* chalcopyrite AgAlSe2 in I-42d, wavelength: 355, thickness: 2000, diameter: 80, bias: 5, gap: HSE06, bands: semilocal: a photodiode's simulation (drift-diffusion, with HSE06's gap and AMSET on r²SCAN's bands) PD bandwidth 10.37 GHz, QE at 355 nm 100 %, bandwidth × quantum efficiency 10.37 GHz, photocurrent density at saturation 628.6 A/cm²
* IrP2 in Fdd2, wavelength: 630, thickness: 600, diameter: 10, bias: 0.5, gap: HSE06, bands: semilocal: a photodiode's simulation (drift-diffusion, with HSE06's gap and AMSET on r²SCAN's bands) PD bandwidth 18.81 GHz, QE at 630 nm 56 %, bandwidth × quantum efficiency 10.44 GHz
* HgZn2Te3 in Cc: a photodiode's simulation (drift-diffusion, with HSE06's gap and AMSET on r²SCAN's bands) PD bandwidth 17.64 GHz, bandwidth × quantum efficiency 17.64 GHz, photocurrent density at saturation 1607.4 A/cm², QE at 670 nm 100 %
* ordered K0.5Na0.5SbO3 in R-3, wavelength: 248, thickness: 2000, diameter: 50, bias: 3, gap: HSE06, bands: semilocal: a photodiode's simulation (drift-diffusion, with HSE06's gap and AMSET on r²SCAN's bands) PD bandwidth 2.84 GHz, QE at 248 nm 100 %, bandwidth × quantum efficiency 2.84 GHz, photocurrent density at saturation 208.8 A/cm²